Calculated properties

HSE06@PBE gives GaB3N2P2 [Cm, #8] a theoretical band-gap energy of 1.31 eV.